DFT results

At the PBEsol on r²SCAN geometries level, Na migration by the interstitial mechanism in MoC (P-6m2) (remark: not checked against measurements) shows a migration barrier within the (001) plane of 0.70 eV, a barrier to long-range 3D migration of 1.47 eV and a dissolution energy of Na at the rate-limiting saddle point (reference: bulk sodium) of 11.37 eV. At the optB86b-vdW on r²SCAN geometries level, Pd migration by the interstitial mechanism in Mo2C (Pbcn) (axes a < c < b) (remark: not checked against measurements) shows a migration barrier Em (∥ [001]) of 0.83 eV, a barrier to long-range 3D migration of 1.87 eV and a dissolution energy of Pd at the rate-limiting saddle point (reference: bulk palladium) of 6.01 eV.